Computed values

crystal, case, functional, remark, result
amorphous HfO₂ with 6.7 OH/nm², "reaction [C4H10O3P]H* + Hf(NEtMe)4 → [C4H10O3P]Hf(NEtMe)3* + HNEtMe (Hf(NEtMe)4 = tetrakis(ethylmethylamido)hafnium) at a full inhibitor layer of butylphosphonic acid (bound by BuPO3H2 + OH* → PC4H10O3* + H2O; 3.3 per nm²), 1.19 nm² supercell, gas pressure 10 Pa", transition-state theory on optB88-vdW//r2SCAN+rVV10, "not checked against measurements; from a constrained structure, not a true saddle; one patch of a glass that a learned potential made; with estimated vibrations", "log10 of the net rate per site in s⁻¹, ignoring competing reactions (150 °C) -1.0; log10 of the net rate per site in s⁻¹, ignoring competing reactions (250 °C) -2.2; log10 of the net rate per site in s⁻¹, ignoring competing reactions (350 °C) -3.0"
adsorbed O₂ on Co/Si-terminated CoSi(100), -, rev-vdW-DF2, "some starts fell apart, so it may be short-lived", shortest bond from adsorbate O to surface Si 1.71 Å; shortest bond from adsorbate O to surface Co 1.79 Å; O-O bond length within the adsorbate 1.47 Å
non-crystalline InGaZnO₄, "O atom (neighbours Ga at 1.85 Å (which has 4 O), In at 2.15 Å (6 O), In at 2.37 Å (4 O), In at 2.44 Å (4 O); 3.06 Å from the defect) at an O vacancy (charge 0; the missing O was bonded to 2 In and 1 Zn; nearest metals In at 1.7 Å, In at 2.0 Å, Zn at 2.6 Å, Ga at 3.4 Å and Ga at 3.7 Å)", HSE06 on r2SCAN geometries, such values missed their lab check; a learned potential made the glass, quadrupole coupling C_Q of ¹⁷O 3.88 MHz; field-gradient asymmetry η 0.71
a bilayer of H-WSTe (Te-W-S from the bottom) on MoSe2 in AbA CaC stacking, "sites lettered from the bottom, anions in capitals, strained to a common lattice", HSE06-D3(BJ) on r2SCAN+rVV10 geometries, not checked against measurements, electrostatic potential step (vacuum above minus below) -1362.5 mV
gas-phase bond fission of GeOF yielding GeF + O, -, PBE0-D3(BJ)//ωB97X-D3(BJ), not checked against measurements, bond dissociation energy at 0 K 3.98 eV
the reaction Al(CH3)3F* → Al(CH3)2F* + CH3* on Rh(111), -, harmonic transition-state theory on RPBE//rev-vdW-DF2, the path may not begin at the reactant's pose; DFT didn't follow the whole path, "log10 of the backward rate constant in s⁻¹ (300 °C, per site at unit coverages) 1.7"
bare Ru(0001) versus amorphous TiO2 with 4.1 OH per nm², "initial uptake of (1-ethyl-1,4-cyclohexadiene)(ethylbenzene)ruthenium with no inhibitor, precursor at 10 Pa", transition-state theory on optB88-vdW//r2SCAN+rVV10 (no better than guessing on published processes), "r2SCAN+rVV10 missed its lab check on sticking probabilities; first steps on ideal surfaces, not a film's selectivity; one patch of a glass that a learned potential made; this approach missed its lab check on selectivity; uptake on Ru(0001) may be too high; uptake on TiO2 is rough", log10 of the uptake rate on Ru(0001) over that on TiO2 (150 °C) 0.6
"zinc-blende ZnS(110), with one H2S for each top Zn, a third of them split into SH and H", "band of the wag of SH2 bonded to Zn (mixed with the bend of SH bonded to Zn; rock of SH2 bonded to Zn; the higher in wavenumber of 2 such; one mode per cell), 1.2 nm² cell", rev-vdW-DF2, not checked against measurements, "infrared intensity (per cell, field normal to the surface) 0.0 km/mol"
the gas-phase reaction SiF3(NEt2) → SiF2(NEt2) + F, -, a collision-limit estimate on ωB97M-V//PBE0-D3(BJ), not checked against measurements, log10 of an upper bound on the high-pressure rate constant in s⁻¹ (200 °C) -57.5; log10 of an upper bound on the high-pressure rate constant in s⁻¹ (300 °C) -44.4; log10 of an upper bound on the high-pressure rate constant in s⁻¹ (400 °C) -35.2
Σ7 (21-30)[0001] symmetric tilt grain boundary in hcp Re, -, PBEsol + Landauer transport, the same calculation in r2SCAN missed its lab check, specific resistance 1.00 fΩ m²; mean electron reflection probability 53.6 %; Landauer conductance per area 0.5338 ×10¹⁵ S/m²
hexagonal gallium(III) nitride, "(Ge_Ga + V_Ga) complex, charge +1, spin 3/2, about C1 symmetry, nucleus: Ga with 4 N at 1.93 to 1.94 Å, 1.94 Å from the atom with the most spin", HSE06 hybrid DFT, the ground state is unsure, quadrupole coupling eQVzz/h of ⁶⁹Ga 10.9 MHz; field-gradient asymmetry η 0.47; net spin on the atom (in its Voronoi cell) -0.003 electrons; net s spin on the atom (in its PAW sphere) -0.006 electrons; net p spin on the atom (in its PAW sphere) -0.011 electrons; net d spin on the atom (in its PAW sphere) 0.010 electrons
gaseous trimethoxo(pentamethylcyclopentadienyl)titanium (Ti(C5Me5)(OMe)3), "Ti atom (bonded to 3 O and 5 C), gas phase, single molecule", r2SCAN ΔSCF on r2SCAN+rVV10 geometries, less sure for a transition metal in a compound, core-level Ti 2p3/2 binding-energy shift (relative to Ti bonded to 4 Cl in gaseous TiCl4) -3.49 eV; initial-state part of the Ti 2p3/2 shift (relative to Ti bonded to 4 Cl in gaseous TiCl4) -2.97 eV; final-state (screening) part of the Ti 2p3/2 shift (relative to Ti bonded to 4 Cl in gaseous TiCl4) -0.52 eV
gas-phase dissociation RuMeCl3⁺ → RuCl3⁺ + CH3, -, ωB97M-V//ωB97X-D3(BJ), not checked against measurements, dissociation energy at 0 K 2.52 eV
hydrogenated a-SiCN containing 39 atom % H (Si₃₆N₂₂C₂₈H₅₄ supercell), "reaction Si-H + HBr → Si-Br + H2 of one molecule with one Si-H bond, single site chosen for low TS energy, bond length: 1.5 Å, attacked Si coordination: 1 H + 2 N + 1 C, leaving H coordination: 1 Si", transition-state theory on r2SCAN+rVV10, not checked against measurements; the glass is a bond-switching model; no tunnelling or back reaction, "log10 of the prefactor in s⁻¹ (including the zero-point term, 25 °C) 12.7; log10 of the rate constant in s⁻¹ (once the molecule is beside the bond, 400 °C) 5.2; log10 of the rate per bond in s⁻¹ (in equilibrium with the gas at 1 bar, 400 °C) 2.0; log10 of the prefactor in s⁻¹ (including the zero-point term, 400 °C) 12.9; log10 of the rate constant in s⁻¹ (once the molecule is beside the bond, 900 °C) 8.6; log10 of the rate per bond in s⁻¹ (in equilibrium with the gas at 1 bar, 900 °C) 4.0"
bare Cu(111), "reaction HfCp2Me2 → Hf(C5H5)Me2* + C5H5* (HfCp2Me2 = bis(cyclopentadienyl)dimethylhafnium), 0.88 nm² cell, gas at 10 Pa", transition-state theory on optB88-vdW//r2SCAN+rVV10, r2SCAN+rVV10 missed its lab check on sticking probabilities; crowded by its periodic images; with estimated vibrations, log10 of the rate constant of the reaction from the adsorbed state in s⁻¹ (250 °C) -2.1
4H-carborundum, "Mo_C center, 4H, neutral Mo_C(h), relaxed off-center, Mo_i–V_C-like, isotropic average", r2SCAN + T-matrix and Boltzmann transport, "this method missed its lab check; rough, as it's largely extrapolated to long waves", lattice thermal conductivity at 300 K (1e21 defects/cm³) 50.2 W/(m K)